Simulation summary

Task: estimate the ωB97X-D3(BJ) result for gaseous BCl3(OMe2) (name: trichloro(dimethyl ether)boron).
Answer: widest Cl–B–O angle 106 deg